DFT results

Formula  System  Method  Remark  Result
amorphous GaZnO_x (Ga/Zn = 5/1)  Ga atom (bonded to 5 O; 3.84 Å from the defect) at an O vacancy holding one H (charge +1; as H on metal; the missing O was bonded to 3 Ga; nearest metals Ga at 1.7 Å, Ga at 1.8 Å, Ga at 2.6 Å, Ga at 3.3 Å and Ga at 3.4 Å)  r²SCAN  such values missed their lab check; a learned potential made the glass; includes a lasting rearrangement of the glass  ⁷¹Ga QCC (C_Q) 6.3 MHz; ηQ 0.75
amorphous Ga₂O₃ (a-Ga₂O₃)  Ga atom (bonded to 5 O; 3.68 Å from the defect) at interstitial H (charge -1; as H on metal; nearest metals Ga at 1.5 Å, Ga at 2.6 Å, Ga at 2.6 Å, Ga at 2.7 Å and Ga at 3.4 Å)  LAK on r²SCAN geometries  such values missed their lab check; a learned potential made the glass; usually not the lowest form at this charge  ⁷¹Ga QCC (C_Q) -12.7 MHz
amorphous In-Ga-Zn-O (In:Ga:Zn = 1:4:1)  Ga atom (bonded to 4 O; 3.90 Å from the defect) at an O vacancy (charge 0; the missing O was bonded to 3 Ga; nearest metals Ga at 1.4 Å, Ga at 1.7 Å, Ga at 2.0 Å, Ga at 3.3 Å and Ga at 3.7 Å)  LAK on r²SCAN geometries  such values missed their lab check; a learned potential made the glass; includes a lasting rearrangement of the glass  ⁷¹Ga QCC (C_Q) -19.1 MHz
amorphous InGaO_x (In/Ga = 1/5)  Ga atom (bonded to 4 O; 3.29 Å from the defect) at an O vacancy holding one H (charge -1; as H on metal; the missing O was bonded to 1 In and 2 Ga; nearest metals Ga at 1.4 Å, Ga at 1.6 Å, In at 2.4 Å, Ga at 2.8 Å and Ga at 3.4 Å)  r²SCAN  such values missed their lab check; a learned potential made the glass; metals trap two of the electrons, and in HSE06 such forms are almost never as stable as charge +1  ⁷¹Ga QCC (C_Q) -24.3 MHz; ηQ 0.60
amorphous GaZnO_x (Ga/Zn = 2/1)  Ga atom (bonded to 4 O; 3.69 Å from the defect) at an O vacancy holding one H (charge +1; as H on metal; the missing O was bonded to 2 Ga and 1 Zn; nearest metals Ga at 1.7 Å, Zn at 3.0 Å, Ga at 3.0 Å, Ga at 3.2 Å and Ga at 3.5 Å)  HSE06 on r²SCAN geometries  such values missed their lab check; a learned potential made the glass; includes a lasting rearrangement of the glass  ⁷¹Ga QCC (C_Q) -15.8 MHz
amorphous InGaO_x (In/Ga = 1/2)  Ga atom (neighbours O at 1.84, 1.90 and 1.94 Å; H at 1.53 Å; nearest metal Ga at 3.02 Å; 1.53 Å from the defect) at an O vacancy holding one H (charge -1; as H on metal; the missing O was bonded to 3 Ga; nearest metals Ga at 1.6 Å, In at 2.2 Å, Ga at 2.3 Å, Ga at 2.9 Å and Ga at 3.4 Å)  HSE06 on r²SCAN geometries  such values missed their lab check; a learned potential made the glass; metals trap two of the electrons, and in HSE06 such forms are almost never as stable as charge +1  ⁷¹Ga QCC (C_Q) 26.5 MHz; ηQ 0.64
amorphous In-Ga-Zn oxide (In:Ga:Zn = 2:3:1)  Ga atom (bonded to 4 O; to 5 O without the defect; 3.78 Å from the defect) at interstitial H (charge -1; as a hydroxyl; nearest metals Ga at 2.3 Å, Zn at 2.5 Å, In at 2.6 Å, Ga at 3.1 Å and In at 3.1 Å)  LAK on r²SCAN geometries  such values missed their lab check; a learned potential made the glass; metals trap two of the electrons, and in HSE06 such forms are almost never as stable as charge +1; includes a lasting rearrangement of the glass  ⁷¹Ga QCC (C_Q) 19.7 MHz
amorphous InGaO_x (In/Ga = 1/1)  Ga atom (bonded to 4 O at 1.85 to 1.90 Å) (the lower in coupling of 2 such), defect-free, quenched sample 7  HSE06 on r²SCAN geometries  such values missed their lab check; a learned potential made the glass  ⁷¹Ga QCC (C_Q) 12.9 MHz
amorphous GaZnO_x (Ga/Zn = 1/1)  Ga atom (bonded to 4 O; 3.21 Å from the defect) at an O vacancy (charge +2; the missing O was bonded to 2 Ga and 2 Zn; nearest metals Ga at 2.2 Å, Zn at 2.4 Å, Zn at 2.5 Å, Ga at 2.6 Å and Ga at 3.2 Å)  HSE06 on r²SCAN geometries  such values missed their lab check; a learned potential made the glass  ⁷¹Ga QCC (C_Q) 13.6 MHz
amorphous Ga-Zn oxide (Ga:Zn = 1:5)  Ga atom (with a share of the trapped electrons; neighbours O at 1.88, 1.89 and 1.97 Å; nearest metal Zn at 2.38 Å; 4.63 Å from the defect) at an O vacancy holding one H (charge -1; as H on metal; the missing O was bonded to 1 Ga and 3 Zn; nearest metals Ga at 1.7 Å, Zn at 1.8 Å, Zn at 2.3 Å, Zn at 2.6 Å and Zn at 3.1 Å)  LAK on r²SCAN geometries  such values missed their lab check; a learned potential made the glass; it may ionize in a larger cell; metals trap two of the electrons, and in HSE06 such forms are almost never as stable as charge +1  ⁷¹Ga QCC (C_Q) -26.1 MHz; ηQ 0.84